Compound & Symmetry & System & Theory & Remark & Isotropic hyperfine parameter a(⁶⁹Ga) [MHz] & Anisotropic part (A∥ − a_iso)/2 of the ⁶⁹Ga hyperfine interaction [MHz] \\
\hline
gallium nitride (GaN) & - & defect pair of gallium-site lithium and an interstitial hydrogen atom, charge +1, spin 1, about Cs symmetry, nucleus: Ga with 4 N at 1.91 to 1.96 Å, 3.84 Å from the atom with the most spin, mean of 2 alike & PBEsol on HSE06 geometries & the isotropic part lacks core polarization & -14.2 & 1.03 \\
beta-gallium(III) oxide & C2/m & defect pair of oxygen-site carbon and gallium-site iron, charge +1, spin 2, on the Ga site with 6 O at a mean 2.00 Å and the O site with 3 Ga at a mean 1.87 Å, about Cs symmetry, nucleus: Ga with 4 O at 1.83 to 1.86 Å, 3.35 Å from the atom with the most spin, mean of 2 alike & DFT-HSE06 & may be spin-contaminated; the isotropic part lacks core polarization & 8.41 & 0.96 \\
zinc-blende GaAs & F-43m & Si on As's site next to a vacancy of As, charge +1, spin 1/2, about Cs symmetry, nucleus: Ga with 4 As at 2.45 to 2.47 Å, 4.02 Å from the atom with the most spin, mean of 2 alike & r²SCAN on HSE06 geometries & this charge is never the stable one; the isotropic part lacks core polarization; in a test radical the isotropic part was over 25% off the all-electron value & 51.6 & 4.49 \\